First-principles data

Sc<sub>6</sub>PtZn<sub>5</sub> (Cmmm) | r²SCAN | hyperbolic bandwidth: 0.00 eV | mean imaginary dielectric constant ε₂ due to interband transitions at wavelengths of 800 to 2500 nm: 23